Simulation summary

According to PBEsol+DMFT, SrRuO3 (Imma) has a calculated band gap of 0.0 eV. Experimentally, SrRuO3 (phase not stated) has a band gap of 0 eV (metallic, no gap).

According to HLE16, NaCdPO4 (I-4, #82) (under biaxial strain of -3% in the (100) plane) has a calculated band gap of 5.0 eV.